{"compound": "Ru(dmpd)2 adsorbed on Ru(10-15) precovered with 1.2 dmpd per nm²", "system": "1.69 nm² cell, dmpd: 2,4-dimethylpentadienyl", "method": "rev-vdW-DF2", "remark": "an adsorbed state may be short-lived", "minimum Ru(ads)-Ru(surf) bond distance [angstrom]": 2.70, "nearest-neighbour C_ads–Ru_surf distance [angstrom]": 2.12, "nearest-neighbour H_ads–Ru_surf distance [angstrom]": 1.84, "maximum Ru-C bond length within the adsorbate [angstrom]": 2.30, "maximum C-H bond length within the adsorbate [angstrom]": 1.22, "d_max(C-C) within the adsorbate [angstrom]": 1.53}
{"compound": "non-crystalline Na2Si2O5", "system": "reaction Na-O + NH3 → Na-NH2 + H-O of one molecule with one Na-O bond, selected Na–O bond, r = 2.2 Å, low TS and product energy, Na (attacked) bound to 3 O, O (leaving) bound to 1 Si and 2 Na at 87° and 145° to the bond", "method": "PBE0-D3(BJ) on r2SCAN+rVV10 geometries", "remark": "not checked against measurements; a learned potential made the glass; other bonds change too; the search is unsure in glasses with a metal; includes a lasting rearrangement of the glass", "energy of the unreacted molecule adjacent to the bond vs. the isolated molecule and guest-free glass [eV]": -0.64}
{"compound": "HfO2 with an interfacial layer of SiO2 on Si0.5Ge0.5(001) strained to match silicon", "system": "Si atom (bonded to 1 F at 1.60 Å, 1 O at 1.62 Å, 1 Si at 2.32 Å and 1 Ge at 2.37 Å; bonded to the added F; 0.5 Å into the Si0.5Ge0.5 from the Si0.5Ge0.5/SiO2 interface at the channel's lower face) at a Si dangling bond (backed by one Ge, one O and one Si) with added F (charge 0; 0.2 Å into the amorphous SiO2 from the Si0.5Ge0.5/SiO2 interface at the channel's lower face) in a stack", "method": "r2SCAN ΔSCF on HSE06 geometries", "remark": "atoms' shifts narrowly missed their lab check; one small model of the interface; the alloy is an ordered stand-in; the frozen core made Si's shifts 12% too large in test molecules", "ΔE_B(Si 2p) with respect to the mean E_B inside the Si0.5Ge0.5 without the defect [eV]": 1.88}
{"compound": "N vacancy with extra O near the Si3N4/SiO2 interface", "system": "0.7 angstroms inside the Si3N4 (amorphous) from interface 1", "method": "DFT (r2SCAN)", "remark": "one site in one model; not checked against measurements", "binding energy E_b referenced to an isolated O atom, positive for a bound state, with the defect charge unchanged at 0 [eV]": 8.13, "binding energy E_b referenced to an isolated O atom, positive for a bound state, with the defect charge unchanged at -1 [eV]": 7.77, "binding energy with respect to atomic O (positive = exothermic binding) at E_F = E_C of amorphous Si3N4 [eV]": 7.77}
{"compound": "amorphous In-Ga-Zn oxide (In:Ga:Zn = 3:2:1)", "system": "O atom (bonded to 1 In, 1 Ga and 2 Zn; 2.83 Å from the defect) at an O vacancy (charge 0; the missing O was bonded to 1 In, 1 Ga and 2 Zn; nearest metals In at 1.7 Å, Zn at 1.9 Å, Zn at 2.2 Å, Ga at 2.6 Å and In at 3.6 Å)", "method": "HSE06 on r2SCAN geometries", "remark": "such values missed their lab check; a learned potential made the glass; includes a lasting rearrangement of the glass", "¹⁷O quadrupolar coupling constant C_Q [MHz]": -4.44}
{"compound": "single Co adatom on θ-TaN(0001), with a full layer of NH in the places of the next N", "method": "rev-vdW-DF2", "remark": "an idealized termination", "d_min(adatom–N) at the saddle point of the lowest-energy hopping path [angstrom]": 1.91, "height h at the TS of the most favorable hop, above the top atom of the clean surface [angstrom]": 0.17, "q_Bader(TS), lowest-barrier hop [e]": 0.57, "Hirshfeld spin moment (absolute value) of the diffusing adatom at the top of the lowest hopping barrier [μB]": 1.90}
{"compound": "dissociation of adsorbed Ni(CH2CHCH2)2 into adsorbed Ni(CH2CHCH2) and CH2CHCH2 on Si-terminated NiSi2(111) with 5.2 preadsorbed I atoms per nm²", "system": "supercell area of 1.15 nm²", "method": "harmonic transition-state theory on RPBE//rev-vdW-DF2", "remark": "may be too fast, as any rise to the separated fragments isn't counted", "log10 of the reactive sticking coefficient at 300 °C, neglecting site blocking by the layer": -12.5}
{"compound": "the reaction AlH2(EtCp)* → AlH(EtCp)* + H* on Al-terminated NiAl(100)", "method": "harmonic transition-state theory on RPBE//rev-vdW-DF2", "log10 of the reactive sticking probability at 300 °C": 0.0}
{"compound": "zircon-type hafnium(IV) silicate", "system": "Co replacing Hf, charge -1, spin 2, about C2v symmetry, nucleus: Hf with 8 O at 2.10 to 2.28 Å, 3.49 Å from the atom with the most spin, mean of 2 alike", "method": "r2SCAN on HSE06 geometries", "remark": "hardly checked against measurements for such a metal; the isotropic part lacks core polarization", "isotropic hyperfine coupling constant of ¹⁷⁷Hf [MHz]": -1.49, "dipolar ¹⁷⁷Hf hyperfine coupling constant T (A∥ = a_iso + 2T) [MHz]": -0.08}
{"compound": "beta-Si3N4", "space_group": "P63/m", "system": "B on Si's site next to C on N's site, on the N site with 3 Si neighbours at a mean 1.73 Å, net spin 1 μB at charge +1 and 0 μB at charge 0", "method": "HSE06 + one-dimensional multiphonon theory", "remark": "from an extrapolated curve; such values missed their lab check badly, and real capture can be far faster", "hole trapping cross-section at room temperature, direct multiphonon mechanism, trap charge 0 before capture [cm²]": 9e-18, "hole trapping cross-section at 150 K, direct multiphonon mechanism, trap charge 0 before capture [cm²]": 6.4e-18, "hole trapping cross-section at 450 K, direct multiphonon mechanism, trap charge 0 before capture [cm²]": 1.4e-17, "hole trapping coefficient at room temperature via direct multiphonon emission, trap charge state 0 prior to capture [cm³/s]": 1e-10, "thermal activation energy of σ_p near 300 K, hole capture by the defect in charge state 0 [eV]": 0.03}
{"compound": "a-SiO2 terminated by OH at an areal density of 4.1 nm⁻²", "system": "band of the Si-C stretch of CH2 bonded to C and Si (mixed with the skeletal bend at Si bonded to C, two Cl and O; symmetric Si-O stretch of O bonded to two Si; one mode per cell) at the reacting site after the step O-H* + Si(nPr)Cl3 → O-Si(nPr)Cl2* + HCl, 1.5 nm² surface cell", "method": "r2SCAN+rVV10", "remark": "not checked against measurements; one small patch, and a learned potential made the glass; the product may have lower forms", "out-of-plane IR intensity per cell [km/mol]": 2.8}
{"compound": "amorphous In-Ga-Zn-O (In:Ga:Zn = 3:1:1)", "system": "O atom (bonded to 3 In and 1 Zn; 3.68 Å from the defect) at interstitial H (charge +1; as a hydroxyl; nearest metals Ga at 2.4 Å, In at 2.6 Å, Ga at 2.6 Å, In at 2.9 Å and In at 2.9 Å)", "method": "HSE06 on r2SCAN geometries", "remark": "such values missed their lab check; a learned potential made the glass", "¹⁷O quadrupolar coupling constant C_Q [MHz]": 4.02}